When a struck Ga lattice atom in InGaAs₂ (CuAu-ordered zinc blende structure, bonded to 4 As, 144-atom cell at 0 K, kicked along [-0.61 -1 0.69], 12° from pointing at a bonded neighbour, on a line that passes 0.5 Å from the As atom 2.4 Å ahead, one trajectory after a recoil of 15.7 eV) is calculated with r2SCAN molecular dynamics, the number of As lattice sites left unoccupied is 1, the number of Ga lattice sites left unoccupied is 0.00, the number of In lattice sites left unoccupied is 0.00, the final N_int + N_off-site + N_antisite is 2, the number of same-species replacements is 0.00 and the final displacement of the primary knock-on atom is 0.5 angstrom.